crystal, space group, case, method, result
Cd6SnS3Se4, Cm, (001) in-plane biaxial strain of +2%, DFT (PBEsol), density of states within about 0.4 eV of the Fermi energy 0.086 states/eV per atom; energy difference ΔE with respect to the unstrained lattice 5.705 meV/atom; ⟨σ∥⟩ (tension positive) 2.222 GPa
Ba2SrRuS6, R-3, -, MACE-MPA-0 (machine-learned potential), E_f -1.12 eV/atom